[HSE06] HfZrTa2Ge2 in I4mm: DOS within ~0.2 eV of EF = 0.329 states/eV per atom
[PBEsol] GaYO2Te in #99 (remark: without LO-TO splitting): highest phonon wavenumber at q = 0 (without LO–TO splitting) = 495 cm^-1
[HSE03] NiPd2Ta in #123: wavenumber of the lowest-lying optical phonon at the Brillouin zone centre (negative if imaginary) = 101.1 cm^-1
[PBEsol] Ni2AgZn in P4/mmm, at 6 GPa: DOS within ~0.2 eV of EF = 0.433 states/eV per atom, average electron speed at the Fermi level = 4.890 10⁵ m/s